DFT results

Li2ZnGeS4 (I-42m); GGA-PBEsol; elastic constant C33: 64.43 GPa; elastic constant C44: 20.27 GPa; Voigt-Reuss-Hill Poisson ratio ν_VRH: 0.315; longitudinal sound velocity v_l (polycrystalline): 5.030 km s⁻¹; isotropic aggregate V_S: 2.616 km s⁻¹; θ_D from the mean sound velocity: 324.4 K
AgHgBiF6 (P3); GGA-PBEsol; elastic constant C33: 125.4 GPa; elastic constant C44: 19.14 GPa; Voigt-Reuss-Hill Poisson ratio ν_VRH: 0.394; longitudinal sound velocity v_l (polycrystalline): 3.806 km s⁻¹; isotropic aggregate V_S: 1.593 km s⁻¹; θ_D from the mean sound velocity: 225.5 K
Cd2 Ge1 Si1 Sr2 (P4mm); HSE06; elastic constant C33: 78.64 GPa; elastic constant C44: 31.26 GPa; Voigt-Reuss-Hill Poisson ratio ν_VRH: 0.228; longitudinal sound velocity v_l (polycrystalline): 4.043 km s⁻¹; isotropic aggregate V_S: 2.401 km s⁻¹; θ_D from the mean sound velocity: 266.5 K
Cd5 Se5 Sn1 Te1 (P3m1); GGA-PBEsol; elastic constant C33: 96.49 GPa; elastic constant C44: 33.06 GPa; Voigt-Reuss-Hill Poisson ratio ν_VRH: 0.315; longitudinal sound velocity v_l (polycrystalline): 3.823 km s⁻¹; isotropic aggregate V_S: 1.987 km s⁻¹; θ_D from the mean sound velocity: 230.7 K
TaPdGe (P-6m2); GGA-PBEsol; elastic constant C33: 314.8 GPa; elastic constant C44: 77.76 GPa; orientationally averaged unscreened plasma frequency: 4.175 eV; Drude ħω_p (ab-plane component): 4.084 eV; Drude ħω_p (c-axis component): 4.352 eV; (ρλ)_avg over directions: 11.66 10⁻¹⁶ Ω m²
Ba3 Ge2 In3 O14 Sb1 (P321); GGA-PBEsol; elastic constant C33: 160.3 GPa; elastic constant C44: 26.61 GPa; Voigt-Reuss-Hill Poisson ratio ν_VRH: 0.393; longitudinal sound velocity v_l (polycrystalline): 4.465 km s⁻¹; isotropic aggregate V_S: 1.874 km s⁻¹; θ_D from the mean sound velocity: 251.2 K
C1 Ga1 Sc2 Ti1 (P4/mmm); HISS; elastic constant C33: 332.0 GPa; elastic constant C44: 108.2 GPa; Voigt-Reuss-Hill Poisson ratio ν_VRH: 0.170; longitudinal sound velocity v_l (polycrystalline): 7.929 km s⁻¹; isotropic aggregate V_S: 5.002 km s⁻¹; θ_D from the mean sound velocity: 646.6 K
F5 Na1 O1 Rb2 Zr1 (I4mm); GGA-PBEsol; elastic constant C33: 64.92 GPa; elastic constant C44: 21.97 GPa; Voigt-Reuss-Hill Poisson ratio ν_VRH: 0.261; longitudinal sound velocity v_l (polycrystalline): 4.144 km s⁻¹; isotropic aggregate V_S: 2.358 km s⁻¹; θ_D from the mean sound velocity: 306.4 K